DFT results

Crystal	Case	Theory	Remark	Et − Ev (+2/0), a-InGaZnO4 [eV]
O vacancy in the vicinity of the a-InGaZnO4/a-SiO2 interface (model no. 2)	1.3 Å into the a-InGaZnO4 from interface 2	HSE06 hybrid DFT	one site in one model; one charge is only metastable; the glass itself may hold the carrier; a lower structure may be missing; this method missed its lab check	2.74